Relaxed structures from a DFT study of Ga on As's site at the As core of the Lomer edge dislocation in GaAs (F-43m)

They can include metastable forms and reference structures, such as a clean host or a free molecule. Learned potentials proposed many of the starting structures, and made any amorphous part.

The defect in the dipole's cell (As279Ga281), relaxed in r2SCAN:
560
Lattice="19.9079 -20.1493 -2.0116 19.9108 20.1493 1.9971 0 0 16.0337" pbc="T T T"
Ga 19.836 -17.995 -0.007
As 21.967 -16.57 -0.009
As 17.923 -16.512 -0.008
Ga 20.415 -12.254 -0.008
Ga 24.414 -12.291 -0.009
Ga 16.519 -12.139 -0.006
Ga 12.612 -11.978 -0.005
As 26.501 -10.898 -0.01
As 18.511 -10.755 -0.007
As 22.435 -10.821 -0.009
As 10.615 -10.65 -0.004
As 14.62 -10.671 -0.006
Ga 8.632 -6.659 -0.003
Ga 12.599 -6.658 -0.005
Ga 16.498 -6.551 -0.006
Ga 20.366 -6.475 -0.008
Ga 24.374 -6.481 -0.01
Ga 28.466 -6.398 -0.012
Ga 32.584 -6.398 -0.013
As 10.615 -5.347 -0.004
As 6.726 -5.209 -0.003
As 14.505 -5.209 -0.005
As 18.358 -5.029 -0.007
As 22.321 -5.031 -0.008
As 26.356 -4.993 -0.012
As 34.694 -4.993 -0.014
As 30.525 -4.877 -0.011
Ga 9.398 -1.223 -0.003
Ga 11.834 -1.224 -0.003
Ga 5.54 -0.811 0
Ga 15.691 -0.811 -0.005
Ga 1.519 -0.734 0.003
Ga 19.712 -0.734 -0.004
Ga 23.752 -0.693 -0.002
Ga 27.808 -0.678 -0.036
Ga 33.243 -0.676 -0.037
Ga 37.299 -0.693 -0.006
As 19.522 -19.403 1.999
Ga 18.241 -15.099 1.992
Ga 22.222 -15.146 1.991
As 20.29 -13.681 1.993
As 24.321 -13.746 1.993
As 16.424 -13.53 1.989
Ga 18.519 -9.358 1.996
Ga 22.442 -9.374 1.994
Ga 26.493 -9.408 1.993
Ga 10.615 -9.312 2.002
Ga 14.621 -9.321 1.996
As 8.606 -7.998 2.002
As 12.624 -7.998 2
As 16.574 -7.922 1.997
As 20.464 -7.901 1.996
As 24.457 -7.942 1.994
As 28.509 -7.894 1.993
Ga 10.615 -4.016 2
Ga 6.843 -3.848 2.001
Ga 14.389 -3.848 1.999
Ga 18.167 -3.616 1.996
Ga 22.138 -3.597 1.995
Ga 26.226 -3.538 1.993
Ga 34.826 -3.538 1.992
Ga 30.526 -3.383 1.993
As 8.791 -2.498 2
As 12.44 -2.5 2
As 5.113 -2.204 2.002
As 16.118 -2.204 1.997
As 20.061 -2.144 1.996
As 24.072 -2.124 1.995
As 36.978 -2.123 1.99
As 28.228 -2.043 1.994
As 32.823 -2.044 1.992
Ga 8.16 1.916 2.002
Ga 13.072 1.916 1.998
Ga 3.998 2.105 2.003
Ga 17.235 2.105 1.996
Ga 21.305 2.153 1.996
Ga 25.349 2.238 1.995
Ga 35.703 2.239 1.991
Ga 29.105 2.493 1.992
Ga 31.946 2.494 1.994
As 10.616 3.103 2
As 6.204 3.466 2.002
As 15.028 3.465 1.998
As 19.174 3.579 1.997
As 23.219 3.636 1.997
As 27.104 3.945 1.995
As 33.949 3.945 1.991
Ga 30.524 4.527 1.994
Ga 8.594 7.708 2.001
Ga 12.64 7.707 2
Ga 16.727 7.857 1.998
Ga 20.727 7.894 1.997
Ga 24.621 8.01 1.995
Ga 28.529 8.171 1.994
As 10.617 9.227 2
As 14.641 9.251 1.999
As 18.707 9.327 1.998
As 22.63 9.394 1.996
As 26.521 9.478 1.995
Ga 24.644 13.598 1.995
Ga 16.769 13.668 1.999
Ga 20.776 13.674 1.997
As 18.821 15.119 1.998
As 22.783 15.12 1.997
Ga 19.928 -18.002 4.003
As 22.023 -16.566 3.999
As 18.049 -16.514 4
Ga 20.418 -12.255 3.997
Ga 24.416 -12.292 3.996
Ga 16.519 -12.144 3.995
Ga 12.632 -11.927 4.032
As 26.502 -10.898 3.996
As 18.512 -10.758 3.997
As 22.437 -10.821 3.997
As 10.615 -10.631 4.021
As 14.643 -10.645 4.015
Ga 8.631 -6.657 4.006
Ga 12.599 -6.657 4.004
Ga 16.498 -6.552 4
Ga 20.366 -6.475 3.999
Ga 24.374 -6.481 3.997
Ga 28.467 -6.398 3.997
Ga 32.584 -6.398 3.997
As 10.615 -5.347 4.005
As 6.725 -5.208 4.005
As 14.506 -5.208 4.003
As 18.359 -5.029 3.999
As 22.321 -5.031 3.999
As 26.356 -4.993 3.999
As 34.694 -4.993 3.997
As 30.525 -4.877 3.997
Ga 9.398 -1.222 4.003
Ga 11.834 -1.222 4.003
Ga 5.539 -0.81 4.004
Ga 15.692 -0.81 3.999
Ga 1.518 -0.733 4.003
Ga 19.713 -0.733 3.996
Ga 23.752 -0.693 3.992
Ga 27.808 -0.677 4.023
Ga 33.243 -0.678 4.022
Ga 37.299 -0.693 3.987
As 7.739 0.536 4.006
As 13.492 0.536 4.003
As 3.655 0.699 4.008
As 17.576 0.7 4.001
As 21.618 0.746 4.003
As 25.664 0.809 4.005
As 35.387 0.809 4
Ga 10.616 4.628 4.002
Ga 6.383 4.907 4.004
Ga 14.85 4.907 4
Ga 18.92 5.003 3.997
Ga 22.902 5.049 3.996
Ga 26.759 5.317 3.997
Ga 34.294 5.317 3.994
As 8.572 6.203 4.003
As 12.66 6.203 4.002
As 16.82 6.403 4
As 20.852 6.468 3.998
As 24.718 6.619 3.99
As 28.545 6.893 4.042
As 32.508 6.894 4.04
Ga 10.617 10.731 4.004
Ga 14.649 10.741 4.003
Ga 18.7 10.774 4.001
Ga 22.623 10.791 3.999
Ga 26.52 10.828 3.997
As 16.685 12.207 4.002
As 20.678 12.248 4
As 24.568 12.228 3.997
As 12.633 12.256 4.003
Ga 22.975 16.533 4
Ga 19.004 16.552 4.002
As 21.081 18.005 4
As 29.299 1.253 4.091
As 31.752 1.252 4.092
Ga 30.527 5.576 4.065
As 19.54 -19.404 6.006
Ga 18.274 -15.095 6.004
Ga 22.242 -15.142 6.003
As 20.312 -13.674 6.004
As 24.333 -13.742 6.002
As 16.464 -13.513 6.006
Ga 18.521 -9.359 6.002
Ga 22.444 -9.375 6.001
Ga 26.493 -9.409 6.001
Ga 10.615 -9.295 6.021
Ga 14.632 -9.304 6.017
As 8.601 -7.99 6.015
As 12.628 -7.99 6.013
As 16.584 -7.911 6.01
As 20.465 -7.902 6.002
As 24.458 -7.942 6.001
As 28.509 -7.895 6.001
Ga 10.615 -4.012 6.006
Ga 6.841 -3.844 6.006
Ga 14.391 -3.844 6.005
Ga 18.169 -3.613 6.001
Ga 22.138 -3.594 6.001
Ga 26.216 -3.548 6.01
Ga 34.835 -3.549 6.009
Ga 30.526 -3.395 6.007
As 8.79 -2.496 6.006
As 12.441 -2.497 6.007
As 5.112 -2.201 6.009
As 16.119 -2.2 6.004
As 20.061 -2.14 6.002
As 24.072 -2.119 6
As 28.222 -2.067 6.021
As 32.829 -2.068 6.02
As 36.978 -2.119 5.995
Ga 8.174 1.915 6.01
Ga 13.058 1.915 6.006
Ga 4.036 2.102 6.012
Ga 17.196 2.102 6.005
Ga 21.212 2.147 6.006
Ga 25.151 2.202 6.008
Ga 35.9 2.203 6.002
Ga 28.799 2.682 6.036
Ga 32.252 2.682 6.036
As 10.616 3.105 6.007
As 6.226 3.468 6.009
As 15.006 3.467 6.006
As 19.117 3.583 6.005
As 23.091 3.634 6.005
As 26.783 3.936 6.002
As 34.268 3.936 5.999
As 30.526 4.279 6.05
Ga 8.594 7.707 6.007
Ga 12.639 7.707 6.006
Ga 16.726 7.857 6.004
Ga 20.725 7.894 6.002
Ga 24.622 8.005 5.996
Ga 28.51 8.221 6.031
As 10.617 9.227 6.007
As 14.64 9.251 6.006
As 18.705 9.327 6.004
As 22.629 9.392 5.999
As 26.498 9.504 6.015
Ga 24.644 13.598 6.001
Ga 16.769 13.667 6.006
Ga 20.775 13.674 6.004
As 18.821 15.119 6.005
As 22.782 15.12 6.003
Ga 19.937 -18.002 8.009
As 22.03 -16.565 8.008
As 18.06 -16.511 8.009
Ga 20.426 -12.251 8.008
Ga 24.42 -12.29 8.007
Ga 16.535 -12.134 8.011
Ga 12.63 -11.961 8.012
As 26.504 -10.897 8.006
As 22.442 -10.819 8.007
As 10.615 -10.652 8.013
As 14.637 -10.66 8.011
As 18.523 -10.749 8.01
Ga 8.628 -6.645 8.014
Ga 12.603 -6.644 8.011
Ga 16.505 -6.54 8.01
Ga 20.366 -6.476 8.007
Ga 24.37 -6.486 8.009
Ga 28.466 -6.402 8.008
Ga 32.585 -6.402 8.007
As 10.615 -5.34 8.012
As 6.72 -5.2 8.013
As 14.511 -5.2 8.011
As 18.365 -5.021 8.008
As 22.321 -5.03 8.006
As 26.352 -5.001 8.012
As 34.698 -5.002 8.01
As 30.525 -4.884 8.01
Ga 9.398 -1.225 8.012
Ga 11.833 -1.226 8.013
Ga 5.545 -0.813 8.015
Ga 15.685 -0.812 8.01
Ga 1.53 -0.739 8.016
Ga 19.702 -0.739 8.009
Ga 23.737 -0.703 8.008
Ga 37.314 -0.703 8.003
Ga 27.821 -0.64 8.011
Ga 33.231 -0.64 8.009
As 7.743 0.536 8.014
As 13.487 0.536 8.011
As 3.665 0.699 8.016
As 17.566 0.7 8.009
As 21.599 0.745 8.009
As 25.633 0.811 8.011
As 35.418 0.812 8.006
As 29.282 1.324 8.021
As 31.769 1.324 8.02
Ga 10.616 4.628 8.012
Ga 6.392 4.908 8.014
Ga 14.841 4.908 8.01
Ga 18.899 5.007 8.009
Ga 22.868 5.054 8.008
Ga 26.692 5.313 8.007
Ga 34.36 5.313 8.004
Ga 30.526 5.586 8.031
As 8.577 6.205 8.012
As 12.656 6.205 8.011
As 16.807 6.407 8.01
As 20.829 6.474 8.009
As 24.677 6.636 8.007
As 28.521 6.853 8.012
As 32.531 6.853 8.01
Ga 10.617 10.73 8.012
Ga 14.649 10.74 8.01
Ga 18.698 10.773 8.009
Ga 22.621 10.79 8.005
Ga 26.509 10.845 8.017
As 16.684 12.206 8.01
As 20.676 12.247 8.007
As 24.557 12.238 8.011
As 12.633 12.254 8.012
Ga 22.973 16.537 8.005
Ga 19.004 16.555 8.007
As 21.08 18.009 8.006
As 19.54 -19.404 10.013
Ga 18.274 -15.095 10.014
Ga 22.242 -15.142 10.013
As 20.312 -13.674 10.013
As 24.333 -13.742 10.012
As 16.464 -13.513 10.015
Ga 18.521 -9.358 10.018
Ga 22.442 -9.377 10.013
Ga 26.492 -9.411 10.012
Ga 10.615 -9.295 10.005
Ga 14.632 -9.303 10.006
As 8.601 -7.989 10.013
As 12.628 -7.988 10.011
As 16.584 -7.91 10.012
As 20.466 -7.9 10.015
As 24.455 -7.947 10.012
As 28.508 -7.899 10.011
Ga 10.615 -4.013 10.019
Ga 6.842 -3.845 10.02
Ga 14.39 -3.846 10.018
Ga 18.166 -3.615 10.016
Ga 22.134 -3.6 10.012
Ga 26.219 -3.539 10.01
Ga 34.832 -3.539 10.009
Ga 30.526 -3.384 10.01
As 8.79 -2.496 10.018
As 12.441 -2.498 10.018
As 5.114 -2.202 10.021
As 16.117 -2.201 10.015
As 20.058 -2.143 10.015
As 24.065 -2.125 10.012
As 36.985 -2.125 10.007
As 28.224 -2.047 10.01
As 32.827 -2.047 10.009
Ga 8.176 1.915 10.019
Ga 13.055 1.915 10.015
Ga 4.042 2.102 10.02
Ga 17.19 2.102 10.014
Ga 21.204 2.147 10.013
Ga 25.14 2.206 10.012
Ga 35.912 2.207 10.007
Ga 28.792 2.675 10.01
Ga 32.259 2.674 10.009
As 10.616 3.105 10.017
As 6.23 3.468 10.018
As 15.002 3.468 10.015
As 19.11 3.584 10.014
As 23.08 3.637 10.013
As 26.777 3.936 10.011
As 34.274 3.936 10.008
As 30.526 4.27 10.01
Ga 8.596 7.707 10.017
Ga 12.638 7.707 10.016
Ga 16.721 7.858 10.015
Ga 20.716 7.897 10.013
Ga 24.606 8.015 10.012
Ga 28.512 8.188 10.011
As 10.617 9.227 10.016
As 14.637 9.252 10.015
As 18.699 9.33 10.014
As 22.618 9.401 10.013
As 26.504 9.488 10.012
Ga 24.637 13.61 10.011
Ga 16.772 13.662 10.018
Ga 20.775 13.673 10.013
As 18.821 15.119 10.012
As 22.776 15.128 10.012
Ga 19.928 -18.001 12.016
As 22.023 -16.565 12.017
As 18.049 -16.514 12.018
Ga 20.417 -12.255 12.021
Ga 24.415 -12.292 12.018
Ga 16.519 -12.143 12.026
Ga 12.631 -11.928 11.992
As 26.501 -10.899 12.017
As 18.512 -10.757 12.023
As 22.436 -10.822 12.019
As 10.615 -10.631 12.004
As 14.642 -10.645 12.007
Ga 8.631 -6.657 12.022
Ga 12.599 -6.656 12.02
Ga 16.497 -6.551 12.022
Ga 20.366 -6.474 12.019
Ga 24.37 -6.485 12.013
Ga 28.466 -6.402 12.013
Ga 32.585 -6.402 12.012
As 10.615 -5.346 12.022
As 6.725 -5.207 12.023
As 14.506 -5.207 12.021
As 18.358 -5.028 12.02
As 22.32 -5.029 12.019
As 26.352 -5 12.009
As 34.698 -5.001 12.008
As 30.525 -4.883 12.009
Ga 9.398 -1.224 12.022
Ga 11.833 -1.225 12.023
Ga 5.545 -0.812 12.025
Ga 15.685 -0.812 12.02
Ga 1.529 -0.738 12.026
Ga 19.702 -0.738 12.019
Ga 23.737 -0.703 12.016
Ga 37.314 -0.703 12.011
Ga 27.82 -0.64 12.01
Ga 33.231 -0.64 12.009
As 7.743 0.537 12.024
As 13.487 0.537 12.02
As 3.665 0.7 12.025
As 17.566 0.7 12.018
As 21.6 0.745 12.017
As 25.634 0.811 12.013
As 35.418 0.812 12.008
As 29.282 1.324 11.999
As 31.769 1.324 11.999
Ga 10.616 4.628 12.022
Ga 6.392 4.908 12.023
Ga 14.841 4.908 12.02
Ga 18.899 5.007 12.019
Ga 22.867 5.054 12.018
Ga 26.691 5.313 12.015
Ga 34.36 5.313 12.012
Ga 30.526 5.585 11.99
As 8.576 6.205 12.022
As 12.656 6.205 12.021
As 16.807 6.407 12.02
As 20.829 6.475 12.019
As 24.677 6.636 12.017
As 28.521 6.853 12.01
As 32.531 6.853 12.008
Ga 10.617 10.728 12.022
Ga 14.65 10.738 12.021
Ga 18.7 10.771 12.021
Ga 22.621 10.792 12.02
Ga 26.509 10.846 12.006
As 16.687 12.202 12.021
As 20.675 12.249 12.02
As 24.557 12.24 12.012
As 12.634 12.251 12.021
Ga 19.009 16.549 12.019
Ga 22.976 16.534 12.02
As 21.084 18.006 12.019
As 19.523 -19.403 14.019
Ga 18.239 -15.098 14.026
Ga 22.221 -15.145 14.025
As 20.288 -13.681 14.024
As 24.32 -13.746 14.022
As 16.423 -13.529 14.032
Ga 18.519 -9.358 14.024
Ga 22.442 -9.374 14.021
Ga 26.492 -9.408 14.02
Ga 10.615 -9.312 14.024
Ga 14.621 -9.32 14.026
As 8.606 -7.998 14.026
As 12.623 -7.998 14.024
As 16.574 -7.922 14.026
As 20.463 -7.901 14.022
As 24.456 -7.942 14.02
As 28.509 -7.895 14.019
Ga 10.615 -4.015 14.026
Ga 6.843 -3.847 14.028
Ga 14.389 -3.847 14.026
Ga 18.167 -3.614 14.024
Ga 22.138 -3.593 14.024
Ga 26.216 -3.548 14.01
Ga 34.835 -3.548 14.009
Ga 30.526 -3.395 14.012
As 8.791 -2.498 14.026
As 12.44 -2.499 14.027
As 5.113 -2.203 14.029
As 16.117 -2.202 14.024
As 20.06 -2.141 14.024
As 24.072 -2.118 14.024
As 28.222 -2.068 13.999
As 32.829 -2.067 13.998
As 36.978 -2.118 14.02
Ga 8.174 1.916 14.028
Ga 13.058 1.916 14.024
Ga 4.036 2.103 14.029
Ga 17.196 2.103 14.022
Ga 21.213 2.148 14.02
Ga 25.151 2.202 14.017
Ga 35.901 2.203 14.011
Ga 28.799 2.682 13.984
Ga 32.252 2.682 13.984
As 10.616 3.105 14.027
As 6.226 3.468 14.028
As 15.006 3.468 14.025
As 19.118 3.584 14.023
As 23.091 3.635 14.022
As 26.783 3.936 14.021
As 34.268 3.936 14.018
As 30.525 4.279 13.971
Ga 8.594 7.706 14.028
Ga 12.639 7.706 14.027
Ga 16.727 7.857 14.026
Ga 20.725 7.894 14.026
Ga 24.622 8.006 14.028
Ga 28.509 8.222 13.99
As 10.617 9.226 14.027
As 14.64 9.25 14.026
As 18.705 9.327 14.026
As 22.629 9.393 14.025
As 26.497 9.505 14.007
Ga 24.644 13.599 14.023
Ga 16.773 13.664 14.022
Ga 20.776 13.676 14.025
As 18.821 15.12 14.025
As 22.783 15.122 14.024
As 29.3 1.252 15.928
As 31.753 1.254 15.929
As 7.739 0.536 16.031
As 13.491 0.536 16.027
As 3.656 0.699 16.032
As 17.575 0.699 16.025
As 21.617 0.745 16.023
As 25.665 0.808 16.019
As 35.387 0.81 16.014
Ga 10.616 4.628 16.032
Ga 6.383 4.908 16.033
Ga 14.85 4.907 16.03
Ga 18.919 5.004 16.031
Ga 22.901 5.05 16.031
Ga 26.758 5.317 16.026
Ga 34.293 5.318 16.023
Ga 30.523 5.576 15.956
As 8.572 6.203 16.032
As 12.66 6.203 16.03
As 16.82 6.403 16.03
As 20.852 6.468 16.03
As 24.717 6.62 16.034
As 28.543 6.895 15.979
As 32.506 6.893 15.979
Ga 10.617 10.73 16.03
Ga 14.65 10.741 16.029
Ga 18.7 10.774 16.029
Ga 22.623 10.791 16.026
Ga 26.52 10.828 16.027
As 16.686 12.207 16.029
As 20.678 12.248 16.027
As 24.568 12.228 16.026
As 12.633 12.255 16.029
Ga 22.975 16.535 16.028
Ga 19.004 16.556 16.03
As 21.082 18.008 16.028
